Computed values

According to HSEsol, LiCrS2 (C2/m) (at 6 GPa) (remark: doubtful: the k-points may have missed a band edge, or a crossing of bands) has a theoretical E_gap of 2.1 eV. According to PBEsol, NiFeLa2O6 (#148) (remark: doubtful: the cells may be in different spin or electronic states, so their differences needn't come from the stated change) has a theoretical E_gap of 0.0 eV. At the HSE03 level, a sheet of PbFBr shows a theoretical E_gap of 3.8 eV. At the rev-vdW-DF2 level, Bi2SbTe3 (P-3m1) (-1.5% uniaxial strain along [0001]) shows a theoretical E_gap of 0.0 eV. At the HISS level, Pd3Au2Ga2 (C2/m) shows a theoretical E_gap of 0.0 eV. At the HSE06 level, CoW4MoTa6 (#44) shows a theoretical E_gap of 0.0 eV. According to MS-PBEl, CdSn4PbSe6 (#10) has a theoretical E_gap of 0.0 eV. At the GW (G0W0 from r2SCAN) level, Ba4N2HCl (R-3m) shows a theoretical E_gap of 1.9 eV. According to LAK, Ge4Si3C (#160) has a theoretical E_gap of 0.0 eV. According to PBEsol, HfC12 (#225) (using the HfB12 cell parameters) has a theoretical E_gap of 0.0 eV. At the LDA level, PdEu (#63) shows a theoretical E_gap of 0.0 eV. In the lab, In2Ge2O7 (C2/m) shows a band gap of 4.43 eV. At the r2SCAN level, In2Ge2O7 (P43212) shows a theoretical E_gap of 2.6 eV. At the HSE06 level, Sn2GeTe6 (#164) shows a theoretical E_gap of 0.0 eV. According to PBEsol, La2NiAl4Ge2 (I4/mmm) (+1.2% biaxial strain in the (100) plane) has a theoretical E_gap of 0.0 eV. In the lab, unstrained Pt0.5Ni0.5 (alloy, disordered fcc, Fm-3m) shows a band gap of 0 eV (a metal, no gap). According to PBEsol+DMFT, NiPt (#59) (ε_[001] = -2%, uniaxial) has a theoretical E_gap of 0.0 eV. According to PBEsol, FeLiBr2I2 (#5) has a theoretical E_gap of 0.8 eV. According to PBEsol, BiCsSe2 (#160) has a theoretical E_gap of 1.0 eV. At the B3LYP level, H3Se2 (#1) (pressure: 2 GPa) shows a theoretical E_gap of 3.6 eV. At the PBEsol level, VTa2Hf3N6 (#156) (remark: doubtful) shows a theoretical E_gap of 0.0 eV. At the PBEsol level, Zr2WRu3Si3 (Amm2) (+3% biaxial strain in the (001) plane, other dimensions held) shows a theoretical E_gap of 0.0 eV. According to PBEsol, Zr3GeP (#8) (Cm chemical order, 50% hetero-pairs) has a theoretical E_gap of 0.0 eV. At the optPBE-vdW level, TaHfSi (#189) (using the HfMoSi cell parameters) shows a theoretical E_gap of 0.0 eV. At the vdW-DF-cx level, Bi3Sc4Se (#65) shows a theoretical E_gap of 0.0 eV. At the vdW-DF3-opt2 level, AuPO2 (#6) (remark: doubtful: the gap is so narrow that the bands may be crossed or inverted) shows a theoretical E_gap of 0.1 eV.